ordered FeRh2In0.5Al0.5 (P4/mmm, tetragonal) was studied in r2SCAN, where its Rh magnetic moment equals 0.59 Bohr magnetons. MnFe3Sn2(PO4)6 (R3) was studied in r²SCAN+U, where its energy above the hull (EAH) equals 88 meV atom⁻¹, its ρ_calc equals 3.86 g/cm^3 and its spin-orbit-corrected formation energy per atom equals -2.179 eV per atom. Within r2SCAN, the Pt-Au-Al compound Pt2AuAl2 (P4/mbm, tetragonal) is found to have an unscreened Drude plasma energy of 5.47 eV, a minimum unscreened plasma energy over polarizations of 4.83 eV, a lowest volume plasmon energy E_p of 17.41 eV, a solar absorptance at zero transmittance of 41 %, a T_vis of a 10 nm film of 22 % and an energy width ΔE of the hyperbolic window of 0.00 eV. C13H10CdFNO5 (P-1, triclinic) was studied in r²SCAN+rVV10, where its stiffness matrix element C44 equals 7.4 GPa, its stiffness matrix element C55 equals 6.8 GPa, its stiffness matrix element C66 equals 6.4 GPa, its stiffness matrix element C14 equals -4.5 GPa, its stiffness matrix element C15 equals -0.3 GPa and its stiffness matrix element C16 equals -0.9 GPa.